Calculations on Sc$_6$AsP$_5$ (C2/m, monoclinic) with r2SCAN meta-GGA yield an elastic constant C$_{46}$ of 17.4 GPa.
Calculations on HfTi4Zn5 (P4/mmm) with r2SCAN meta-GGA yield a per-atom electron population of the occupied Hf(5d) states of 3.6, an occupied Hf 5d band center relative to the Fermi level of -1.93 eV, a per-atom electron population of the occupied Ti(3d) states of 3.2, an occupied Ti 3d band center relative to the Fermi level of -1.40 eV, a per-atom electron population of the occupied Zn(3d) states of 9.9 and an occupied Zn 3d band center relative to the Fermi level of -7.35 eV.